pristine AlN(10-10), ordered monolayer of the carboxylic acid C7H6O2 (R-COOH → RCOO* + H*, R = phenyl, H* on a surface anion), molecules packed at 4.32 per nm², 2 to a cell by rev-vdW-DF2 → average number of bonds formed with the substrate 1.5 per molecule, average O(molecule)–Al(surface) bond distance 1.84 Å
clean rutile TiO$_2$(110) slab, ordered monolayer of the carboxylic acid C3H6O2 (R-COOH → RCOO* + H*, R = ethyl, H* on a surface anion), molecules packed at 2.61 per nm², 1 to a cell by rev-vdW-DF2 (remark: sensitive to the slab's thickness) → average number of bonds formed with the substrate 2 per molecule, average O(molecule)–Ti(surface) bond distance 2.08 Å